| crystal | system | method | sphere-integrated spin magnetization of the escaping fragment at 118.75 fs [Bohr magnetons] | sphere-integrated spin magnetization of the escaping fragment at 155.43 fs [Bohr magnetons] | sphere-integrated spin magnetization of the escaping fragment at 198.06 fs [Bohr magnetons] | sphere-integrated spin magnetization of the escaping fragment at 242.65 fs [Bohr magnetons] |
|---|---|---|---|---|---|---|
| reconstructed bare monoclinic HfO2(001), then sulfur-substituted (S for O, 0.9 per 100 Å²) | recoil ejection of HfS from the surface, single trajectory, E_recoil = 21.61 eV, HfS with its bridging ligands kicked collectively along the outward normal, 5 Hf–O + 2 S–Hf bonds to the surface, Hf depth 0.88 Å below the top atom, cell area 1.06 nm², 0 K, leaving fragment = kicked atoms + ligands still attached − any lost | r2SCAN molecular dynamics | 0.32 | 0.48 | 0.25 | 0.37 |